A neutral Cd vacancy in CdO in Pm-3n (24-atom cell) was studied in DFT (r2SCAN), where its reflectivity at 589 nm equals 7.458 %, its 589 nm refractive index equals 1.609, its k (589 nm) equals 0.385, its 193 nm refractive index equals 1.684 and its k (193 nm) equals 0.456.
Within DFT (PBEsol), rhombohedral LaCuO3 is found to have a reflectivity at 589 nm of 42.97 %, a 589 nm refractive index of 1.395, a k (589 nm) of 2.012, a 193 nm refractive index of 2.007 and a k (193 nm) of 0.725.
Within DFT (r2SCAN), Zr3Ti3GaBiSb in No. 174 is found to have a reflectivity at 589 nm of 49.14 %, a 589 nm refractive index of 2.722, a k (589 nm) of 2.748, a 193 nm refractive index of 2.128 and a k (193 nm) of 2.382.
Ag2CdSnTeS2Se in No. 8 was studied in DFT (LDA), where its reflectivity at 589 nm equals 26.88 %, its 589 nm refractive index equals 2.875, its k (589 nm) equals 0.844, its 193 nm refractive index equals 1.884 and its k (193 nm) equals 2.066.
Ir substituting for Mo in BaMoO4 in C2/c (1 in 4) was studied in optPBE-vdW, where its reflectivity at 589 nm equals 16.21 %, its 589 nm refractive index equals 2.348, its k (589 nm) equals 0.003, its 193 nm refractive index equals 2.054 and its k (193 nm) equals 0.864.
Within DFT (PBEsol), BaAgNiF6 in No. 5 is found to have a reflectivity at 589 nm of 4.743 %, a 589 nm refractive index of 1.552, a k (589 nm) of 0.066, a 193 nm refractive index of 1.455 and a k (193 nm) of 0.274.
Within DFT (PBEsol), CuIn2SbSe2 in No. 22 is found to have a reflectivity at 589 nm of 36.78 %, a 589 nm refractive index of 3.674, a k (589 nm) of 1.183, a 193 nm refractive index of 1.199 and a k (193 nm) of 2.182.
Within DFT (PBEsol), B2 PtAl in No. 221 (remark: doubtful) is found to have a reflectivity at 589 nm of 47.85 %, a 589 nm refractive index of 2.186, a k (589 nm) of 2.572 and a 193 nm refractive index of 2.206.